BEEF-vdW run on Zr4NbNi5Sn5 (R3m), Cd substituting for Sn (site 5 of 5), 1 in 15 finished: DOS within ~0.4 eV of EF = 0.292 states/eV per atom
HSE06 hybrid DFT run on cubic Al6BGaN8 (F-43m), neutral native Ga interstitial, cell size N_atoms = 32 finished: calculated widest DOS gap near the Fermi level EF = 2.857 eV, calculated gap between the highest occupied and lowest unoccupied levels = 0.000 eV